Computed values

Within r²SCAN+SOC, a neutral H_i center in Ba4Se2IBr [P2/m] (32-atom supercell) is found to have a density of states within about 0.4 eV of the Fermi level of 0.422 states/eV per atom. Within PBEsol, a neutral C_i center in RuCu2Al3 [P4/mmm] (24-atom supercell) is found to have a density of states within about 0.4 eV of the Fermi level of 0.239 states/eV per atom. CdGa2HfO6(10-10) [P-3m1] (8.9 Å thick) was studied in HSE06, where its calculated band gap equals 2.9 eV. Ni2AuAgSn4(010) [C2/m] (6.1 Å thick) was studied in LDA, where its density of states within about 0.2 eV of the Fermi level equals 0.532 states/eV per atom. Ba9Ga4(001) [I4/m] (8.4 Å thick) was studied in HISS, where its calculated band gap equals 0.0 eV. Within rVV10, a Bi_Mo center in 3R-MoS2 (on 1 of 12 sublattice sites) is found to have a substitution energy of 5.3 eV. When ZnSiP2 (chalcopyrite, I-42d) is measured, the band gap is 2.07 eV (298 K, pseudodirect, possibly indirect). Within MN12-SX, ZnSiP2 [C2] is found to have a calculated band gap of 1.5 eV. A neutral I interstitial in BaFeO6I [P312] (27-atom cell) was studied in PBEsol (remark: not the ground state), where its net spin moment of the cell equals 14 μB and its largest spin moment on one atom equals 3.760 μB.